First-principles data

| Compound | Symmetry | System | Functional | Remark | Cell volume per atom [Å³/atom] |
|---|---|---|---|---|---|
| orthorhombic Cu7PtIn | Imm2 | - | PBEsol | - | 12.9 |
| Ge2SbTe2Se | Pm | - | optB88-vdW | - | 30.9 |
| tetragonal Ag12Bi3Sn | P4/mmm | - | PET-OMat-S (machine-learned potential) | - | 20.5 |
| trigonal Ga2InPAs2 | P3m1 | (0001) biaxial strain, ε = +1.5% | PBEsol | - | 24.1 |
| IBrCl2 | P-1 | - | rVV10 | - | 31.4 |
| cubic BaSrAgBi | F-43m | - | r2SCAN0 | - | 34.9 |
| tetragonal BaNi2As2 | I4/mmm | - | LDA | - | 18.9 |
| rhombohedral Sc4InAl2N7 | R-3m | at 4.5 GPa | r2SCAN | - | 10.5 |
| trigonal Nb3CoNi2Si3 | P3m1 | (0001) biaxial strain, ε = -1% | PBEsol | - | 14.6 |
| monoclinic MgHg2Zn3S6 | Cm | - | PBEsol | - | 21.6 |
| rhombohedral LaCuGeI | R-3m | - | rev-vdW-DF2 | - | 27.6 |
| tetragonal K2HgSiTe4 | I-42m | - | PBE0 | - | 33.8 |
| Sr2Ca2MgCdP4 | Cm | - | PBEsol | - | 24.2 |
| cubic Sc3Tl | Pm-3m | - | MACE-MPA-0 (machine-learned potential) | - | 23.7 |
| Ti3Pd2PtIn3 | P-62m | +2.4% uniaxial strain along [0001] | HISS | doubtful | 18.1 |
| HfZrO4 | Pmmn | - | PET-OMat-S (machine-learned potential) | - | 11.4 |